Computed values

Task: estimate the HSE result for α-NaOH.
Answer: theoretical lowest direct bandgap 4.92 eV

Q: What does r2SCAN+rVV10 give for GaAlP₁₂N₂₂ (Pm)?
A: The total magnetic moment per atom is 0.0 μ_B/atom.

Q: What does r2SCAN0 give for Ca₁₅ZnO₁₆ (P4₂/nmc)?
A: The theoretical lowest direct bandgap is 5.36 eV and the mass density is 3.39 g/cm³.

Q: What does r²SCAN give for CoMnTe₂ (P-3m1)?
A: The total magnetic moment per atom is 1.5 μ_B/atom.

Task: estimate the GGA-PBEsol result for Nb₁₁MnSi₂₄ (C222).
Answer: mass density 5.71 g/cm³, E_hull (compound itself excluded from the hull) 24 meV/atom and N(EF) 0.40 per eV per atom

Task: estimate the r²SCAN result for Ca₃Cu₂ (R-3).
Answer: mass density 3.05 g/cm³, cohesive energy Ec 2.88 eV per atom and N(EF) 0.582 per eV per atom

Task: estimate the HSE result for Cs2Li2SeS (C2/m).
Answer: theoretical lowest direct bandgap 3.37 eV and mass density 3.52 g/cm³

Task: estimate the r2SCAN+rVV10 result for BaY₂Sn₂Se (Pmmn).
Answer: total magnetic moment per atom 0.0 μ_B/atom

Q: What does the study of adsorption in the RPA (on RPBE's orbitals and structures) give for the (100) surface of Ni7Ge3 (C2/m)?
A: The energy of on-top CO relative to the most favourable alternative site in the random-phase approximation is 0.10 eV.

Q: What does GGA-PBEsol give for IrGaGe (R-3m)?
A: The ΔEf is -0.3 eV per atom.

Task: estimate the r²SCAN result for a (110)-oriented Cu₂PtSiSe₄ surface (I-42m).
Answer: work function 5.5 eV

Q: What does r2SCAN+rVV10 give for K₃LiCaCl₆ (R-3c)?
A: The total magnetic moment per atom is 0.0 μ_B/atom.

Q: What does r2SCAN+U+rVV10 give for Mn(SO4)2 (P-3)?
A: The incompressibility is 35 GPa.

Task: estimate the HSE result for Gd₃GeO₅N (Cmc2₁).
Answer: theoretical lowest direct bandgap 4.11 eV and bandgap calculated with spin–orbit coupling (SOC) 4.10 eV

Task: estimate the r²SCAN result for the (101) surface of TiV2O7 (C2).
Answer: IP 8.1 eV

Q: What does r²SCAN give for a (031)-oriented Pd₆Au₃H surface (Pmmn)?
A: The work function is 5.4 eV.

Q: What does r²SCAN give for KLiMgTe₂ (P2₁/c)?
A: The mass density is 3.42 g/cm³, the E_hull (compound itself excluded from the hull) is -35 meV/atom and the cohesive energy Ec is 2.97 eV per atom.

Task: estimate the r²SCAN result for Dy₂Ru₂BeSi₃ (Amm2).
Answer: mass density 7.58 g/cm³ and N(EF) 0.598 per eV per atom

Q: What does SCAN give for Cu4Al4TeS7 (P1)?
A: The volume per atom is 19 Å³/atom.

Q: What does HSE give for BaPb₂F₆ (I4/mmm)?
A: The ΔEf is -2.9 eV per atom.

Task: estimate the r2SCAN+rVV10 result for CsHf₆Te₂Se₂ (P-4m2).
Answer: volume per atom 28 Å³/atom

Task: estimate the r²SCAN result for Sc₁₀Nb₆C₁₅ (Im-3m).
Answer: incompressibility 203 GPa

Task: estimate the GGA-PBEsol result for Cd₃Ga₃SbSi₂O₁₄ (P321).
Answer: theoretical E_gap 2.1 eV

Q: What does r²SCAN give for CoNi4Zn2Ga2Ge2 (Immm)?
A: The mass density is 8.53 g/cm³, the cohesive energy Ec is 3.82 eV per atom and the N(EF) is 0.425 per eV per atom.

Q: What does r²SCAN give for CrSn6Ge6Te13 (P1)?
A: The total magnetic moment per atom is 0.0 μ_B/atom.

Task: estimate the r²SCAN result for Y2ScIrO6 (P21/c).
Answer: ΔEf -3.1 eV per atom

Q: What does r²SCAN give for Sr₇Ir₄O₁₅ (R32)?
A: The Wulff-shape surface energy Σγ_hkl A_hkl/ΣA_hkl is 0.81 J/m^2, the relative area of the most exposed facet family in the Wulff construction is 59 %, the degree of flatness of the equilibrium particle shape is 1, the degree of elongation of the equilibrium particle shape is 2.1, the sphericity of the Wulff shape is 0.87 and the formation energy of a 5 nm nanoparticle is -1.970 eV per atom.

Q: What does HSE give for In₄AlAs₅ (R3m)?
A: The ΔEf is -0.4 eV per atom.

Q: What does r²SCAN give for HgZr₄N₃ (R3m)?
A: The volume per atom is 15 Å³/atom.

Q: What does r2SCAN+rVV10 give for a (112)-oriented SnGeTeSe surface (Pmc2₁)?
A: The surface energy γ is 0.4 J/m^2.

Task: estimate the r²SCAN result for Dy3Os4Zn5Al7 (P63/mmc).
Answer: ΔEf -0.4 eV per atom

Task: estimate the HSE06 with spin-orbit coupling result for Ni2Hf3S6 (P31m).
Answer: theoretical E_gap 0.8 eV